Simulation summary

LAK on r2SCAN geometries gives an In atom (neighbours O at 2.06, 2.07, 2.14, 2.14 and 2.20 Å; nearest metal Zn at 2.94 Å; 4.93 Å from the defect) at an O vacancy (charge +1; the missing O was bonded to 1 In and 3 Zn; nearest metals In at 1.8 Å, Zn at 2.2 Å, Zn at 2.4 Å, Zn at 2.5 Å and Ga at 3.5 Å) in InGaZnO$_4$ (amorphous, quench rate = 270 K/ps) (remark: a learned potential made the glass; it may ionize in a larger cell; this form is never the stable one in HSE06) a s-orbital spin population in the atom's PAW sphere of 0.003 electrons, an on-site p spin magnetisation within the PAW radius of 0.001 electrons and a n$_d$↑ − n$_d$↓ in the atom's PAW sphere of 0.001 electrons.
LAK on r2SCAN geometries gives a Zn atom (neighbours O at 1.91, 2.00, 2.03 and 2.43 Å; H at 1.81 Å; nearest metal Ga at 2.98 Å; 1.81 Å from the defect) at interstitial H (charge 0; as H on metal; nearest metals Zn at 1.8 Å, Zn at 2.3 Å, Zn at 2.3 Å, Ga at 2.3 Å and Ga at 2.5 Å) in amorphous In-Ga-Zn oxide (In:Ga:Zn = 4:1:1) (remark: a learned potential made the glass; the structure isn't a minimum in HSE06; this form is never the stable one in HSE06) a s-orbital spin population in the atom's PAW sphere of 0.006 electrons, an on-site p spin magnetisation within the PAW radius of 0.021 electrons and a n$_d$↑ − n$_d$↓ in the atom's PAW sphere of 0.043 electrons.
LAK on r2SCAN geometries predicts that an O atom (neighbours Zn at 1.94 Å (which has 4 O), Zn at 1.97 Å (5 O), Zn at 2.02 Å (4 O), In at 2.13 Å (4 O); 3.2 Å from the defect) at an O vacancy (charge +1; the missing O was bonded to 1 In, 1 Ga and 1 Zn; nearest metals In at 2.1 Å, Ga at 2.2 Å, Zn at 2.4 Å, Zn at 3.2 Å and Ga at 3.2 Å) in amorphous mixed oxide of indium, gallium and zinc in the atomic proportions 1:3:6 (remark: a learned potential made the glass; it may ionize in a larger cell; this form is never the stable one in HSE06) has a s-orbital spin population in the atom's PAW sphere of 0.005 electrons and an on-site p spin magnetisation within the PAW radius of 0.036 electrons.
LAK on r2SCAN geometries gives a Ga atom (neighbours O at 1.87, 1.87, 1.92, 2.02 and 2.21 Å; nearest metal Zn at 2.91 Å; 2.2 Å from the defect) at interstitial H (charge 0; as H on metal; nearest metals Zn at 1.9 Å, In at 2.2 Å, Ga at 2.2 Å, Ga at 3.1 Å and Ga at 3.3 Å) in amorphous In-Ga-Zn oxide (In:Ga:Zn = 1:3:2) (remark: a learned potential made the glass; the structure isn't a minimum in HSE06; this form is never the stable one in HSE06) a s-orbital spin population in the atom's PAW sphere of -0.007 electrons, an on-site p spin magnetisation within the PAW radius of -0.008 electrons and a n$_d$↑ − n$_d$↓ in the atom's PAW sphere of 0.001 electrons.